DFT-PBEsol predicts that the band of the bend of OH bonded to Si (mixed with the Si-O stretch of OH bonded to Si; motion of the slab's own bonds; one mode per cell) at the reacting site before the step O-H* + BCl3 → O-BCl2* + HCl on α-cristobalite SiO2(101) with a single-silanol density of 4.9 nm⁻² (1.6 nm² per periodic cell) (remark: such values missed their lab check in r2SCAN+rVV10) has a harmonic frequency of 991 cm^-1.